Calculated properties

Within r2SCAN, Nᵢ in Al₃InP₄ (#215) (ordered phase of the alloy) is found to have a closest nitrogen–phosphorus distance, charge state +2 of 1.66 Å, a closest nitrogen–phosphorus distance, charge state +1 of 1.75 Å, a closest nitrogen–phosphorus distance, charge state 0 of 1.67 Å and a closest nitrogen–phosphorus distance, charge state -1 of 1.72 Å.